First-principles data

| formula | space group | system | theory | remark | result |
|---|---|---|---|---|---|
| ordered AlSb₀.₅As₀.₅ | No. 115 | - | GW (G0W0 from PBE) | - | computed band gap 1.26 eV |
| Na₂TaNbO₆ | No. 146 | - | SevenNet-0 (machine-learned potential) | - | elastic constant C44 40.38 GPa; highest zone-centre vibration of the computed cell 899.3 cm⁻¹; Poisson's ratio (Hill average) 0.300; longitudinal speed of sound in a polycrystal 5.676 km/s; transverse speed of sound in a polycrystal 3.035 km/s; elastic Debye temperature 436.2 K |
| ordered Ga₀.₅Al₀.₅As | No. 156 | neutral gallium-on-arsenic antisite defect (site 6 of 8), 48-atom cell | r2SCAN | - | mean outward shift of the defect site's first shell of neighbours 0.013 Å; largest shift of a host atom 0.115 Å |
| BiScO3 | R3c | - | PBE | - | formation energy -2.40 eV/atom |
| GeSi₃C₃Sn | No. 156 | neutral germanium-on-silicon antisite defect (site 3 of 3), 32-atom cell, from the pure elements | LDA | - | formation energy 0.91 eV |
| CsCl-type rubidium chloride | - | (110)-oriented surface, 13.7 Å film | PBEsol+D3 | - | surface energy 0.40 J/m2 |
| magnesium tin nitride | No. 160 | (112̄0)-oriented surface, 3.4 Å film | PBEsol | - | surface energy 1.25 J/m2 |
| Rb₂LiRhCl₆ | No. 164 | (101̄0)-oriented surface, 6.0 Å film | PBEsol | - | electron affinity 3.49 eV |
| In₂GaN₃ | No. 156 | neutral hydrogen at an interstitial site, 36-atom cell, from the pure elements | PBEsol | - | formation energy 0.63 eV |
| B2 CoFe | No. 221 | (110)-oriented surface, 8.0 Å film | PBE | - | density of states within about 0.2 eV of the Fermi level 0.687 states/eV per atom; spin polarisation near the Fermi level -55.35 %; largest spin moment on one atom 2.912 μB |
| AlSb | F-43m | neutral Li interstitial, 32-atom cell, Sb-rich | PBE+D3(BJ) | - | formation energy 0.39 eV |
| SnSi₂CGe₂ | No. 8 | - | PBE+D3(BJ) | - | density of states within about 0.2 eV of the Fermi level 0.167 states/eV per atom |
| eta-MgZn2 | P63/mmc | (10-10) surface, 8.9 Å film | LDA | doubtful | density of states within about 0.2 eV of the Fermi level 0.301 states/eV per atom |
| cuprous oxide | No. 224 | (111)-oriented surface, 9.8 Å film | PBEsol | - | mean distance to the nearest neighbour 1.829 Å; distance between the film's outermost nuclei 8.701 Å; shortest distance between two atoms 1.806 Å |
| WGeSi | No. 107 | antimony substituting for germanium, 20% Sb | PBEsol | - | lattice constant a 3.286 Å; lattice constant c 8.141 Å; mean distance from the doped site to its 10 nearest neighbours 2.751 Å; change in volume per atom 3.420 % |
| CoCuSi₂ | No. 31 | (100)-oriented surface, 8.5 Å film | PBEsol | - | work function 4.78 eV |
| TaNb | Cmmm | - | PBEsol | - | formation energy 0.00 eV/atom |
| TaSiC2 | R3m | - | PBE | - | density of states within about 0.2 eV of the Fermi level 0.377 states/eV per atom; mean Fermi velocity 3.772 10⁵ m/s |
| PtSeTe | No. 156 | - | PBE+D3(BJ) | - | computed band gap 0.00 eV |
| K2Te | Fm-3m | (111) surface, 19.0 Å film | HSE06@PBE | - | computed smallest direct gap 2.814 eV |
| RhCuAl2 | P4/mmm | Fe substituting for Rh, 12.5% Fe | PBE | - | density of states within about 0.4 eV of the Fermi level 0.357 states/eV per atom |
| NaAgO | No. 216 | (110)-oriented surface, 8.1 Å film | RPBE | doubtful: it includes the strain energy of another functional's geometry | surface energy 0.18 J/m2 |
| SrGaAl₂Si | No. 164 | (112̄0)-oriented surface, 6.3 Å film | PBE | - | computed band gap 0.00 eV |
| ordered In₀.₂Al₀.₈ | No. 139 | (110)-oriented surface, 4.2 Å film | PBEsol | doubtful: it includes the strain energy of another functional's geometry | surface energy 0.91 J/m2 |